[rev-vdW-DF2] BP [P63/mmc, no. 194], under uniaxial strain of +0.5% in the [1-100] direction: strain energy = 0.455 meV per atom, uniaxial stress (tension positive) = 1.895 GPa